DFT-HSE06 predicts that KSrTaO4 [P1, triclinic] has a calculated bandgap energy of 5.3 eV. DFT-HSE06 gives CsCu3ZrS4 [C2221, orthorhombic] a calculated bandgap energy of 2.9 eV.